* RbLuBeF6 (rubidium lutetium beryllium fluoride) (P2_1/m): r2SCAN meta-GGA formation energy -3.86 eV/atom
* intermetallic La2Tl (I4/mmm): DFT (PBE) formation energy -0.26 eV/atom
* NaAg2TaS4 (sodium silver tantalum sulfide) (I-42m): r2SCAN+rVV10 formation energy -0.79 eV/atom
* UNi2Si2 (uranium nickel silicide) (I4/mmm): r2SCAN meta-GGA formation energy -0.70 eV/atom
* CdBeTe2 (cadmium beryllium telluride) (I-42d): r2SCAN meta-GGA formation energy -0.49 eV/atom
* Zr2C (P-3m1): r2SCAN meta-GGA formation energy -0.69 eV/atom
* yttrium oxytungstate (I-42m): r2SCAN meta-GGA formation energy -3.29 eV/atom; vs measured: Y2WO6 (P2/c): formation enthalpy = -2929 kJ/mol
* neptunium trioxide (C2/c): r2SCAN meta-GGA formation energy -2.97 eV/atom
* intermetallic BaPtAl (P4/nmm): r2SCAN+rVV10 formation energy -0.86 eV/atom
* CsZr2AsTe2 (P-3m1): r2SCAN meta-GGA formation energy -1.24 eV/atom
* K2ThP2 (potassium thorium phosphide) (P-3m1): r2SCAN+rVV10 formation energy -0.90 eV/atom
* ThCo (Cmcm): DFT (PBE) formation energy -0.34 eV/atom
* BaLaAl4H (barium lanthanum aluminum hydride) (P3m1): r2SCAN meta-GGA formation energy -0.42 eV/atom
* ReIrPt2 (P63/mmc): r2SCAN meta-GGA formation energy 0.02 eV/atom
* BaPt (P63/mmc): r2SCAN+rVV10 formation energy -0.85 eV/atom
* Li3TcO5 (lithium technetium oxide) (P-1): r2SCAN+rVV10 formation energy -1.92 eV/atom
* LaNBr (C2/m): r2SCAN+D4 formation energy -1.82 eV/atom
* CsLaRh4Ge4 (cesium lanthanum rhodium germanide) (P4/mmm): r2SCAN meta-GGA formation energy -0.71 eV/atom
* intermetallic RaYPt2 (Pmmn): r2SCAN meta-GGA formation energy -0.99 eV/atom
* Sc2TeO6 (P321): r2SCAN meta-GGA formation energy -2.72 eV/atom
* Zr5Ga2Si (Cmcm): r2SCAN meta-GGA formation energy -0.69 eV/atom
* AgAlGeSe4 (I-4): r2SCAN+rVV10 formation energy -0.54 eV/atom
* intermetallic CsBaAu2 (Pmmn): DFT (PBE) formation energy -0.54 eV/atom
* AgBiSbTe4 (R3m): r2SCAN+D4 formation energy -0.08 eV/atom